First-principles data

Within r²SCAN, NbTi₂N₃ (Pmmm) ([001]–[010] shear strain: +1.5%) is found to have a density of states N(E) averaged over approximately EF ± 0.4 eV of 0.427 states/eV per atom, an E_strained − E_unstrained of 1.019 meV per atom and a τ of 2.162 GPa.
Ni₇Si₄ (P6̄m2) (-0.5% equibiaxial strain in (0001)) was studied in WC, where its density of states N(E) averaged over approximately EF ± 0.4 eV equals 0.472 states/eV per atom.